DFT results

| Crystal | Space group | Method | Remark | Ni2Cu3Al5–Ni2Cu3In5 mixing energy (Cm endmembers as reference) [meV atom⁻¹] |
|---|---|---|---|---|
| Al4Cu3InNi2 | Cm, #8 | HISS | doubtful: it includes the strain energy of another functional's geometry | 54.48 |